Calculated properties

PBEsol predicts that cubic PbZrO3 (Pm-3m) has a strong-absorption onset (α = 10 μm⁻¹) of 3.140 eV, a spectral reflectance at 589 nm of 24.09 %, an index of refraction at 589 nm of 2.928, an extinction coefficient at 589 nm of 0.000, an index of refraction at 193 nm of 2.199 and an extinction coefficient at 193 nm of 2.172. In experiments on PbZrO3 (Pbam), the refractive index is 2.2 (at 589 nm, greatest principal value). PBEsol predicts that RuNi2AgCu4 (R-3m) has a density of states N(E) averaged over approximately EF ± 0.2 eV of 0.973 states/eV per atom, a near-EF spin polarization of -19.29 % and a maximum local spin moment of 0.734 μB. r2SCAN predicts that PbSnO3 (R-3) has an isotropic shear modulus μ (Hill approximation) of 23.01 GPa, a Young's modulus (Voigt–Reuss–Hill average) of 56.94 GPa, a C11 of 155.4 GPa, a C12 of 59.68 GPa and a C13 of 17.96 GPa. TASK predicts that NpIr2Ge2 (I4/mmm, no. 139) has a density of states N(E) averaged over approximately EF ± 0.2 eV of 0.671 states/eV per atom, a near-EF spin polarization of 50.21 % and a maximum local spin moment of 4.050 μB.